* Ta5NbN3 (Cm), -2% biaxial strain in the (001) plane: PET-MAD-S 1.6 (machine-learned potential) energy relative to the unstrained cell 9.504 meV/atom, mean in-plane stress, positive in tension -5.888 GPa
* ScAlN2 (C2/m), +3% biaxial strain in the (001) plane, other dimensions held: CHGNet 0.3.0 (machine-learned potential) energy relative to the unstrained cell 23.54 meV/atom, mean in-plane stress, positive in tension 11.79 GPa
* LaSi2NbO8 (I-4m2), +1.5% biaxial strain in the (001) plane: PET-OMat-S (machine-learned potential) energy relative to the unstrained cell 4.508 meV/atom, mean in-plane stress, positive in tension 3.813 GPa
* Ti3Zr4N7 (C2/m), +1% biaxial strain in the (001) plane: MACE-MPA-0 (machine-learned potential) energy relative to the unstrained cell 2.943 meV/atom, mean in-plane stress, positive in tension 4.203 GPa